Simulation summary

Compound, Symmetry, Case, Method, Remark, Result
sinoite (Si2N2O), -, complex of P substituting for Si and P substituting for Si, HSE06, -, net spin moment (charge +2) 0 μB; net spin moment (charge 0) 0 μB; net spin moment (charge -2) 0 μB
KErO2, #166, C substituting for O, r2SCAN with HSE06 band edges, further charges may be stable; 4f levels left out, transition level above valence band (+4/0) 2.12 eV; transition level below conduction band (+4/0) 3.52 eV; transition level above valence band (0/-1) 3.52 eV; transition level below conduction band (0/-1) 2.12 eV; transition level above valence band (-1/-2) 4.32 eV; transition level below conduction band (-1/-2) 1.32 eV